Calculated properties

crystal & symmetry & case & functional & remark & result \\
\hline
hydroxylated α-cristobalite SiO$_{2}$(101) (single silanols, 4.9 OH/nm²) & - & reaction O-SiCl3* + H2O2 → O-SiCl2(OOH)* + HCl (co-reactant's ligand exchange; following O-H* + SiCl4 → O-SiCl3* + HCl; the grafted Si is bonded to one O of the surface), 1.63 nm² cell & r2SCAN+rVV10 & - & zero-point correction to the activation barrier (from the adsorbed state) -0.10 eV; zero-point correction to the transition-state energy (relative to the separated reactants) -0.03 eV; zero-point correction to the adsorption energy before reaction 0.07 eV; zero-point correction to the reaction energy (from the separated reactants to the separated products) -0.08 eV \\
Ta(CH$_{3}$)$_{3}$Cl$_{2}$* → Ta(CH$_{3}$)$_{3}$Cl* + Cl* on TaSi$_{2}$(10$\bar{1}$2), Si-terminated, 6.5 CH$_{3}$ nm⁻² precoverage & - & 1.53 nm² cell & harmonic transition-state theory on RPBE//rev-vdW-DF2 & the saddle has no imaginary mode on a rigid slab; the surface itself rearranges; the layer rearranges into a higher form than its reference, and a lower one may exist; may be too fast, as any rise to the separated fragments isn't counted & log10 of the reaction probability per collision from the gas (300 °C, if the layer doesn't block it) -49.6 \\
4H-SiC & P6$_{3}$mc, hexagonal & Al-on-Si substitution neighboring an Al-on-Si substitution, in its lowest form at each charge & HSE06 & the spin is unsure; its two charges lie on unlike sites or axes; not checked against measurements & transition level above valence band (0/-1) 0.25 eV; pressure coefficient of the transition level's height above the valence band (0/-1) 1 meV/GPa; pressure coefficient of the transition level's depth below the conduction band (0/-1) 2 meV/GPa \\
Ti$_{2}$N & P4$_{2}$/mnm, tetragonal & Bi-on-Ti substitution & RPBE on r2SCAN geometries & not checked against measurements & solution energy (against bulk Bi and bulk Ti) 5.27 eV \\
a-In-Ga-O (cation ratio In:Ga = 1:5) & - & O atom (bonded to 1 In and 2 Ga; 2.78 Å from the defect) at an O vacancy (charge 0; the missing O was bonded to 1 In and 2 Ga; nearest metals Ga at 1.4 Å, In at 1.7 Å, Ga at 2.6 Å, Ga at 3.5 Å and Ga at 3.5 Å) & r2SCAN & not checked against measurements; a learned potential made the glass; includes a lasting rearrangement of the glass; with the core hole its sign may differ & initial-state O 1s binding-energy shift (relative to its element's mean in the defect-free film) 0.58 eV; initial-state O 1s binding-energy shift (relative to the same atom without the defect) 0.44 eV \\
lone Mg ad-atom on W(110) & - & - & r2SCAN+rVV10 & - & distance to the nearest W atom (at the easiest hop's saddle) 2.76 Å; height above the clean surface's outermost atom (at the easiest hop's saddle) 2.36 Å; Bader charge (at the easiest hop's saddle) 1.08 e; magnitude of its Hirshfeld spin moment (at the easiest hop's saddle) 0.00 μB \\
Si dopant at a twin boundary on the (21$\bar{3}$1) plane of hcp ruthenium & - & substituting for Ru, 1.07 solute atoms per nm² & r2SCAN & - & shortest Si-Ru distance 2.34 Å; Bader charge of the Si solute 0.58 e; expansion normal to the boundary, relative to the clean one -0.02 Å \\
baddeleyite-type HfO$_{2}$ & - & Lu-on-Hf substitution, charge 0, spin 1/2, about C1 symmetry, nucleus: O with 2 Hf at 2.11 to 2.21 Å and 1 Lu at 2.25 Å, with the most spin & HSE06 & a lower, rearranged state exists & isotropic ¹⁷O hyperfine coupling a -43.7 MHz; axial ¹⁷O hyperfine coupling b (A∥ = a + 2b) -119 MHz; quadrupole coupling eQVzz/h of ¹⁷O -14.2 MHz; field-gradient asymmetry η 0.09; net spin on the atom (in its Voronoi cell) 0.802 electrons; net s spin on the atom (in its PAW sphere) 0.011 electrons \\
Al(CH$_{3}$)$_{2}$ on the Al/Ir-terminated (110) surface of IrAl at an initial CH$_{3}$ coverage of 7.8 nm⁻² & - & 1.02 nm² cell & optB88-vdW//rev-vdW-DF2 & the same calculation in rev-vdW-DF2 missed its lab check on clean surfaces; an adsorbed state may be short-lived & formation energy (against Al(s), CH4(g) and H2(g)) 1.04 eV; change in adsorption energy from the clean surface (positive if weaker) 1.57 eV \\
gaseous Nb(OEt)4 & - & name: tetraethoxoniobium & binary-encounter-Bethe (BEB) theory on G0W0 levels//ωB97X-D3(BJ) & not checked against measurements & total electron-impact ionization cross section at 50 eV 34.1 Å²; total electron-impact ionization cross section at 70 eV 36.6 Å²; total electron-impact ionization cross section at 100 eV 36.0 Å²; total electron-impact ionization cross section at 200 eV 29.1 Å²; total electron-impact ionization cross section at 500 eV 17.3 Å²; total electron-impact ionization cross section at 1000 eV 10.6 Å² \\
bismuth in place of an copper atom in amorphous Cu$_{50}$Ta$_{50}$ & - & mean over sites & r2SCAN & not checked against measurements; a learned potential made the glass; only 1 site gave a value; sites were chosen for an easy hop of the host's atom & binding energy to a neighbouring Cu vacancy (positive if they attract) 0.16 eV; barrier to hop into a neighbouring Cu vacancy 0.91 eV \\
a-Ga-Zn-O (cation ratio Ga:Zn = 1:5) & - & Zn atom (bonded to 3 O and 1 H; to 4 O without the defect; 1.70 Å from the defect) at an O vacancy holding one H (charge -1; as H on metal; the missing O was bonded to 4 Zn; nearest metals Zn at 1.6 Å, Zn at 1.8 Å, Zn at 2.1 Å, Zn at 2.3 Å and Zn at 3.1 Å) & HSE06 on r2SCAN geometries & such values missed their lab check; a learned potential made the glass; it may ionize in a larger cell; metals trap two of the electrons, and in HSE06 such forms are almost never as stable as charge +1 & quadrupole coupling C_Q of ⁶⁷Zn 22.8 MHz \\
Zn-Hf co-doped h-BN-like AlN (8.33% Zn, 8.33% Hf of cation sites), constrained to be planar & - & clamped to the wurtzite phase's (0001) plane at -1% biaxial strain, one quasi-random Al40Zn4Hf4N48 cell & HSE06 on r2SCAN+rVV10 geometries & not checked against measurements & energy relative to the wurtzite film 428.9 meV per formula unit \\
wurtzite AlN & P6$_{3}$mc, hexagonal & Mg-on-Al substitution neighboring a Zn-on-Al substitution, charge -1, spin 1/2, about Cs symmetry, nucleus: Zn with 4 N at 1.97 to 2.11 Å, part of the defect, 2.11 Å from the atom with the most spin & HSE06 & the isotropic part lacks core polarization & principal ⁶⁷Zn hyperfine value (smallest in size) -29.1 MHz; principal ⁶⁷Zn hyperfine value (middle in size) -53.7 MHz; principal ⁶⁷Zn hyperfine value (largest in size) -57.2 MHz \\
unsaturated bond on a Si atom bonded to three other Si atoms, close to the interface of HfO$_{2}$ on Si(001) & - & 0.7 Å into the Si from interface 2, the lower (001) face of Si against HfO2, total charge 0, reaction: Si-H + H2O → Si-OH + H2 & r2SCAN+rVV10 & one path at one site in one model; an end point may not be fully relaxed; not checked against measurements & energy of the initial state relative to the neutral passivated site alone and H2O in the gas -0.98 eV \\
CoSi$_{2}$ & Fm$\bar{3}$m, cubic & interstitial B, most stable site, B takes a site of Co and pushes that atom out, B next to 8 Si, host Co displaced off the lattice sites, B taken from B2H6 with release of H2 & PBEsol on rescaled r2SCAN geometries & not checked against measurements; the lowest interstitial has a host atom off its site, which may take a high barrier to reach; in the undisturbed crystal it would dissolve less, bind to vacancies much more strongly and perhaps move faster & solution energy (without zero-point energy) 0.75 eV; solution energy (with zero-point energy from r2SCAN) 0.39 eV \\